Simulation summary

Compound	System	Theory	Remark	Binding energy E$_b$ of the fluorine 1s level with respect to the vacuum level of the surface without adsorbates (calibrated to one measured line) [eV]
amorphous Si$_2$N$_2$O with surface densities of 1.7 NH$_2$, 3.4 OH and 3.4 NH per nm²	F atom (bonded to Hf; one of 2 alike) of intact adsorbed HfF4, θ = 0.85 nm⁻²	r²SCAN ΔSCF on r²SCAN+rVV10 geometries	its lab check passed, but had no case like this; one small patch, and a learned potential made the glass; the surface is metastable, as it has a lower form	689.51
p(2×2) asymmetric-dimer reconstruction of clean Ge(100)	F atom (bonded to C; one of 3 alike) of intact adsorbed CF3COOH, θ = 0.78 nm⁻²	r²SCAN ΔSCF on r²SCAN+rVV10 geometries	-	692.36
AlN(0001), with three F for every four top Al atoms	surface F atom (bonded to Al; level with the adsorbate-free surface's top heavy atom; one of 3 alike) beside intact adsorbed MeOH, coverage 1.00 per nm²	HSE06 ΔSCF on r²SCAN+rVV10 geometries	its lab check passed, but had no case like this; the slab has an unscreened polarization field; the slab's own field lowers the top's lines by roughly 0.55 eV against the substrate's; a bond of the surface opens	690.54
hydroxylated wurtzite ZnO(10-10), with 3.0 terminal OH, 3.0 bridging OH and 3.0 H2O per nm²	F atom (in C5HF6O2; bonded to C; one of 6 alike) of reacted hexafluoroacetylacetone (enol) (split into C5HF6O2 (on Zn) and H (on O)), coverage 0.75 per nm²	PBEsol ΔSCF on r²SCAN+rVV10 geometries	its lab check passed, but had no case like this; other products may be lower	692.98